Calculated properties

compound  symmetry  system  method  remark  result
rhombohedral GaLaO₆PbTi  R3, No. 146  -  r²SCANh  without LO-TO splitting  highest phonon wavenumber at q = 0 (without LO–TO splitting) 781 cm⁻¹
monoclinic Cd₂In₄MnPb₂  C2/m, No. 12  -  r²SCAN  -  computed energy gap 0.00 eV
triclinic O₁₃Ti₅V₂  P1̄, No. 2  temperature: 300  r²SCAN  without scattering by spins  κL along the highest-κ direction at 300 K (r2SCAN, BTE) 4.26 W m⁻¹ K⁻¹; average lattice thermal conductivity κL at 300 K without isotope scattering (Boltzmann transport equation, r2SCAN) 3.68 W m⁻¹ K⁻¹; lattice thermal conductivity along the a axis at 300 K from the Boltzmann transport equation with r2SCAN 3.77 W m⁻¹ K⁻¹; phonon thermal conductivity along b at 300 K from r²SCAN Boltzmann transport calculations 4.11 W m⁻¹ K⁻¹; c-axis lattice thermal conductivity at 300 K from the Boltzmann transport equation with r2SCAN 3.15 W m⁻¹ K⁻¹
monoclinic BaF₆Te  P2₁, No. 4  gap: G0W0  the Bethe-Salpeter equation (on r²SCAN's bands)  -  BSE-calculated electron–hole binding energy of the lowest-lying spin-singlet exciton 1.750 eV; energy offset ΔE of the lowest optically bright exciton from the lowest singlet state 0.000 meV; energy of the first non-dark singlet exciton relative to the lowest singlet 0.000 meV; total oscillator strength f_tot of the first bright exciton 1.45 per nm³; f_osc (first bright exciton, optimal polarization) 4.3 per nm³; singlet–triplet energy gap ΔEST 1302.8 meV
orthorhombic B₄DyNi  Pbam, No. 55  (041)-oriented surface, non-spin-polarized  r²SCAN  -  γ_surf 1.97 J m⁻²
triclinic Gd₅O₁₂Sc₃  P1, No. 1  -  derived from displacements and Berry phases for the dielectric response (r²SCAN)  -  average frequency of the IR-active modes 296 cm⁻¹
tetragonal BaCu₂O₄  P4/mnc, No. 128  -  r²SCAN+U  -  formation energy -1.37 eV per atom
Hf3ZrC4  Pm-3m  -  r²SCAN with the coupling to phonons  -  electronic specific heat coefficient γ calculated with r2SCAN 2.69 mJ/(mol K²)
tetragonal O₄Pb₃  P4₂/mbc, No. 135  -  r²SCAN  -  total magnetic moment per atom 0.00 μB/atom
Sm12Ni27Sb20  P-6  -  r²SCAN+rVV10  -  ρ 8.71 g cm⁻³; formation energy ΔEcp relative to the most competing phases 20 meV/atom; density of states at the Fermi level 0.56 per eV per atom
hexagonal Al₉Cu₆MgTb₂  P6/mmm, No. 191  -  GGA-PBEsol  -  shear modulus 74 GPa; elastic modulus 180 GPa
tetragonal BMnSi  I4mm, No. 107  temperature: 300, grain: 20  Boltzmann equation in r²SCAN  -  r2SCAN BTE lattice thermal conductivity at 300 K, averaged over x, y and z 34.66 W m⁻¹ K⁻¹; minimum principal component of κph(300 K) from the BTE at the r²SCAN level 24.54 W m⁻¹ K⁻¹; κL anisotropy (max/min) at 300 K from the r²SCAN phonon BTE 1.62; average phonon linewidth-to-frequency ratio at 300 K from the Boltzmann transport equation with r2SCAN 0.60 %; off-diagonal share of the lattice thermal conductivity at 300 K from r2SCAN Boltzmann transport 0.00 %; r²SCAN κl,avg at T = 300 K and grain size d = 20 nm 13.5 W m⁻¹ K⁻¹